amorphous Si3N4, surface groups: 4.3 NH2/nm² + 4.3 NH/nm², 1,3-dimethylimidazol-2-ylidene adsorbed, 1.16 nm² periodic slab model by transition-state theory on optB88-vdW//r2SCAN+rVV10 (remark: not checked against measurements; one patch of a glass that a learned potential made; the slab has a lower form) → Arrhenius activation energy of molecular desorption (250 °C) 0.96 eV, log10 of the rate constant of molecular desorption in s⁻¹ (150 °C) 4.9, log10 of the rate constant of molecular desorption in s⁻¹ (250 °C) 7.1, log10 of the rate constant of molecular desorption in s⁻¹ (350 °C) 8.6, log10 of the rate constant of molecular desorption in s⁻¹ (450 °C) 9.6